First-principles data

GdYFe2O6 (space group Pmc2_1) was studied in r2SCAN+U, where its hole effective mass along the c axis equals 2.4 m_e, its b-axis hole effective mass equals 2.6 m_e and its a-axis hole effective mass equals 2.7 m_e.